DFT results

FrCs2K3Br6 in C2/m, no. 12 by r2SCAN -> mean distance from Fr to its 6 nearest neighbours 3.663 Å, mean distance from Cs to its 6 nearest neighbours 3.625 Å